TPSS run on open-framework Si (Si24) (remark: doubtful: it includes the strain energy of another functional's geometry) finished: relative energy ΔE vs. the lonsdaleite-type polymorph = 75.78 meV atom⁻¹
DFT (r2SCAN) run on beta-tin Ge (I41/amd) (remark: doubtful: it includes the strain energy of another functional's geometry) finished: relative energy ΔE vs. the lonsdaleite-type polymorph = 334.3 meV atom⁻¹